DFT results

Compound	Case	Method	Remark	Initial-state O 1s core-electron binding energy shift (ΔCEBE) induced by the defect on one atom lying 3.5 Å from its centre, the higher in value of 2 classes at that radius [eV]	Initial-state O 1s binding energy shift due to the defect, for a single atom 3.7 Å from the defect centre [eV]	Initial-state Hf 4f binding energy shift due to the defect, for a single atom 3.9 Å from the defect centre [eV]	Initial-state O 1s binding energy shift due to the defect, for a single atom 3.9 Å from the defect centre [eV]
a-Hf0.5Zr0.5O2/a-SiO2 stack	O vacancy (charge 0; 5.6 Å into the amorphous Hf0.5Zr0.5O2 from the interface; nearest its centre are Zr at 2.0 Å, Zr at 2.1 Å and O at 2.3 Å) in a stack	PBEsol on HSE06 geometries	atoms' shifts narrowly missed their lab check; one small model of the interface; includes a wider rearrangement of the stack	0.11	0.10	0.14	0.16